{"formula": "CsCl-type cesium auride", "sg": "Pm3̄m", "xc": "r2SCANh", "net spin moment [μB/atom]": 0.00}
{"formula": "Ga2GeO5", "sg": "R-3m", "xc": "r²SCAN", "net spin moment [μB/atom]": 0.00}
{"formula": "Co₂PdTa₄Se₁₂", "sg": "C2/m", "xc": "r2SCAN+rVV10", "net spin moment [μB/atom]": 0.00}
{"formula": "Co₅Rh₆Al₅", "sg": "Pmma", "xc": "PBEsol", "remark": "the magnetic order is undecided", "net spin moment [μB/atom]": 0.58}
{"formula": "MnZrF₈", "sg": "Cmmm", "xc": "r²SCAN", "net spin moment [μB/atom]": 0.00}
{"formula": "PtSi₃", "sg": "I4mm", "xc": "r²SCAN", "net spin moment [μB/atom]": 0.00}
{"formula": "Mg₃ScAlN₄", "sg": "C2/c", "xc": "r²SCAN", "net spin moment [μB/atom]": 0.00}
{"formula": "dimanganese boride (Mn₂B)", "sg": "Cmcm", "xc": "r²SCAN", "net spin moment [μB/atom]": 0.00}
{"formula": "LiNiRhO4", "sg": "Imma", "xc": "r2SCAN+U", "net spin moment [μB/atom]": 0.00}
{"formula": "Sr₃GeBr₂", "sg": "Immm", "xc": "r2SCAN+rVV10", "net spin moment [μB/atom]": 0.00}
{"formula": "Sr4CoN3", "sg": "P42/mmc", "xc": "r²SCAN", "remark": "the magnetic order is undecided", "net spin moment [μB/atom]": 0.35}
{"formula": "magnesium tetraborate (MgB₄O₇)", "sg": "P6₁22", "xc": "r2SCAN+rVV10", "net spin moment [μB/atom]": 0.00}